rev-vdW-DF2 gives the conversion of adsorbed Ru(acac)2(CO)2 into adsorbed Ru(acac)2(CO) plus adsorbed CO on Ru(0001) covered beforehand with 13.2 Al per nm² (1.59 nm² cell, acac: acetylacetonate) (remark: the barrier may be far too high, as the path may not begin at the reactant's lowest pose; the surface itself rearranges; the search may have missed a lower arrangement of the layer) a length of the breaking Ru-C bond in the transition state of 2.62 angstrom, a transition-state imaginary-mode wavenumber with immobile slab atoms, sign dropped of 136 cm-1, a net QTAIM charge on the adsorbate in the transition state of -4.83 e and a ZPE correction to the forward barrier of -0.04 eV.

B2GP-PLYP-D3(BJ)//ωB97X-D3(BJ) predicts that the gas-phase ion-pair formation e⁻ + BMe2(dmp) → BMe2⁻ + dmp⁺ (rearranged) + e⁻ (dmp: 3-dimethylaminopropyl) (remark: not checked against measurements) has a 0 K thermochemical threshold energy of 9.76 eV.

harmonic transition-state theory on RPBE//rev-vdW-DF2 predicts that H2_ad → 2 H_ad on Mo(321) with a preadsorbed Br layer of 7.2 atoms nm⁻² (simulation cell of 1.11 nm² in the surface plane) has a lg(k_fwd/s⁻¹) at 200 °C of 12.5, a lg(k_fwd/s⁻¹) at 300 °C of 12.6, a lg(k_fwd/s⁻¹) at 400 °C of 12.6, a log10(k_rev/s⁻¹) at 300 °C, per site at unit coverages of 2.0 and a base-10 logarithm of the reaction probability per incident gas molecule at 300 °C, if not blocked by the layer of -3.0.

ωB97M-V/SMD//B3LYP-D4 predicts that the aqueous cleavage of the Si-O bond of Si(OH)3-OAs(OH)2 (a cluster model of arsenic-doped oxide) by HF with H3PO4 (3 further explicit waters, etchant at 1 mol/L, its parts already together, associative path) (remark: this method missed its lab check) has a ΔG‡ at 25 °C (maximum rise in G from the reactants or any prior minimum) of 52.3 kJ mol⁻¹ and a lg(k/s⁻¹) per bond from Eyring theory at 25 °C and c(preassociated etchant) = 1 mol/L of 3.6.

RPBE//r2SCAN+rVV10 gives the reaction H2O(g) → O(surface) + H2(g) on Ge(111):H (1 ML H on the top Ge atoms) after adsorption of 7.2 O per nm² (lateral cell area of 1.25 nm²) (remark: r2SCAN+rVV10 missed its lab check on metals) an integral reaction energy at this coverage, averaged from zero coverage of 0.06 eV.

r2SCAN ΔSCF on r2SCAN+rVV10 geometries predicts that a Cl atom (bonded to Mo) of intact adsorbed MoOCl4 on TiN(100) (clean surface) (coverage = 0.86/nm2) (remark: not checked against measurements; partly dissociated, with a bond stretched by over 18%; may be in another magnetic state; a charge-transfer final state, so the main line may lie higher; may include a change of magnetic state) has a Cl 2p3/2 BE shift (after adding the work function of the surface without adsorbates, reference: Cl attached to Mo in MoOCl4 vapor) of -6.25 eV and a Cl 2p3/2 BE shift due to final-state effects, referenced to Cl bound to Mo in MoOCl4 vapor (WF of the adsorbate-free surface added to the BE) of -2.45 eV.

DD-PBE0 on HSE06 geometries gives the Ti-N pair (Ti(Si)–N(i)) in 4H-SiC (4H polytype, charge +2, spin 1/2, on the quasi-cubic site of Si, about Cs symmetry, nucleus: C with 4 Si at 1.83 to 1.89 Å, 2.69 Å from the atom with the most spin, mean of 2 alike) an A_iso(¹³C) of 10.5 MHz, an anisotropic ¹³C HFC A_aniso (A∥ = A_iso + 2A_aniso) of 2.33 MHz and an integrated spin magnetization in the atom's Voronoi volume of 0.019 electrons.

B3LYP-D4/C-PCM gives the first intermediate in the aqueous cleavage of the Si-N bond of SiF3-N(CH3)2 (a cluster model of SiCN) by HF (3 further explicit waters, etchant at 1 mol/L, associative path; at this point: adduct) a silicon–nitrogen separation along the bond to the leaving group of 1.751 angstrom.

PBEsol on rescaled r2SCAN geometries gives one additional C atom incorporated in an amorphous Al60Ti40 matrix (in one cell, at the most stable site, with nearby atoms Ti 2.00, Ti 2.03, Al 2.14, Ti 2.15, Ti 2.18, Ti 2.25 Å away, without zero-point energy) (remark: not checked against measurements; a learned potential made the glass) a solution energy per atom at the lowest-energy site, referenced to diamond of -1.01 eV.

one-shot HSE06 on r2SCAN+rVV10 orbitals and geometries predicts that a slab model of the antipolar orthorhombic Pbca Hf0.5Zr0.5O2 (211) surface (free-standing, 5 cation layers) (indexed on a 10.0 × 5.2 × 5.1 Å cell, Hf and Zr in alternate planes, in-plane lattice relaxed, with areas as cut, bare) (remark: not checked against measurements; the k-mesh can miss a band edge) has a depth of the valence band maximum below the higher of the two surface vacuum levels of 7.91 eV, a lower of the two faces' vacuum levels minus the valence band edge energy of 7.85 eV, an electron affinity (EA) at the higher-vacuum-level face of 2.62 eV, a lower-vacuum-level-side electron affinity of 2.56 eV and a calculated energy gap (counting any surface states) of 5.29 eV.

r2SCAN+rVV10 gives a ferroelectric o-phase (Pca21) Hf0.5Zr0.5O2 (001) layer between two grounded O-terminated RuO2 (100) contacts (8 cation planes thick, ordered alloy, rutile RuO2 strained to fit the film, abrupt single-domain model, polarization counted from cubic fluorite, with 1/2 O added and 1/2 H added for each outermost cation at its top interface, polarized away from the top interface, at the interface that the polarization points toward) (remark: not checked against measurements; the film became distorted at an interface; the film reconstructed here) an areal density of O(film)–Ru(electrode) contacts of 7.6 per nm², a shortest contact distance between film O and electrode Ru atoms of 1.85 angstrom, an interatomic distance averaged over O(film)···Ru(electrode) contacts of 2.00 angstrom, an areal density of Hf(film)–O(electrode) contacts of 5.0 per nm², a shortest contact distance between film Hf and electrode O atoms of 2.03 angstrom and an interatomic distance averaged over Hf(film)···O(electrode) contacts of 2.10 angstrom.

LDA predicts that a stack of two α-In2Se3-type In2S3 quintuple layers in the AbBcA BaCcB configuration with their tetrahedrally coordinated sides at the outer surfaces (with +4% biaxial strain applied, stacking notation starts at the bottom, capitals mark anions) (remark: not checked against measurements) has an absolute VBM position (referenced to the vacuum above) of -5.398 eV and a conduction band minimum relative to the top vacuum level of -5.054 eV.

ωB97M-V//ωB97X-D3(BJ) predicts that the gas-phase proton-transfer reaction Pt(CH3)I(CO)2 + HI → PtI2(CO)2 + CH4 (remark: this method missed its lab check on transition metals' reaction enthalpies) has a 298 K reaction enthalpy of -122.3 kJ mol⁻¹, a ΔrG(100 °C, 1 bar) of -114.0 kJ mol⁻¹, a ΔrG(200 °C, 1 bar) of -111.2 kJ mol⁻¹, a ΔrG(300 °C, 1 bar) of -108.1 kJ mol⁻¹ and a ΔrG(400 °C, 1 bar) of -104.8 kJ mol⁻¹.

HSE06 on r2SCAN geometries predicts that an In atom (neighbours O at 2.03, 2.08, 2.09 and 2.13 Å; nearest metal Zn at 3.26 Å; 5.42 Å from the defect) at an O vacancy holding one H (charge 0; as H on metal; the missing O was bonded to 2 In, 1 Ga and 1 Zn; nearest metals In at 1.9 Å, In at 2.5 Å, Zn at 2.6 Å, Ga at 2.9 Å and Zn at 3.4 Å) in amorphous InGaZnO4 of low density (4.75 g/cm³) (remark: not checked against measurements; a learned potential made the glass; it may ionize in a larger cell; this method's Ga and In couplings were 30 to 70% too small in two measured radicals; the isotropic part lacks core polarization; this form is never the stable one in HSE06) has a ¹¹⁵In Fermi contact hyperfine coupling of 125 MHz, a ¹¹⁵In HFCC (smallest-magnitude principal component) of 124 MHz, a ¹¹⁵In HFCC (intermediate-magnitude principal component) of 125 MHz and a ¹¹⁵In hyperfine coupling tensor principal component (largest in magnitude) of 126 MHz.

HSE06 gives Co on Si's site in Si2N2O [Cmc21] (charge 0, spin 5/2, about C1 symmetry, nucleus: N with 2 Si at 1.71 to 1.72 Å and 1 Co at 1.84 Å, 1.84 Å from the atom with the most spin) a ¹⁴N principal hyperfine coupling constant (smallest in magnitude) of 5.77 MHz, a ¹⁴N HFC principal value Aii (second largest in magnitude) of 11.0 MHz, a largest-magnitude principal component of the nitrogen-14 hyperfine interaction of 13.3 MHz and a core spin-polarisation contribution to the ¹⁴N Fermi contact term of -4.20 MHz.

HSE06 ΔSCF on r2SCAN+rVV10 geometries gives a C atom (in C6H14O3V; bonded to 3 H and C; one of 4 alike) of the adsorbed product of the step Si-H* + VO(OiPr)3 → Si-VO(OiPr)2* + iPrOH on dimerized Si(100) (2×1) with a monolayer of H, one on each dimer atom (coverage = 0.85/nm2) (remark: not checked against measurements; the product may have lower forms) a core-level C 1s binding-energy shift (relative to C bonded to 3 H and C in gaseous VO(OiPr)3) of -0.63 eV.